Calculated properties

Cu2BaGeS4 in P3121, (10-12) face, terminated by CuS2 over Ge
functional: DFT-r2SCAN
vertical relaxation of surface sulfur (negative towards the centre of the slab): 0.10 Å
vertical relaxation of surface copper (negative towards the centre of the slab): -0.88 Å